Task: estimate the rev-vdW-DF2 result for CH2CH2OH on the hfac-covered Ir(111) surface (1.9 hfac nm⁻²) (1.61 nm² cell, hfac: hexafluoroacetylacetonate).
Answer: nearest surface Ir distance from adsorbate C 2.13 Å, nearest surface Ir distance from adsorbate O 2.15 Å, largest C-H bond length inside the adsorbate 1.11 Å, C-C bond length of the adsorbed species 1.51 Å, internal C-O bond length of the adsorbate 1.47 Å and internal O-H bond length of the adsorbate 0.99 Å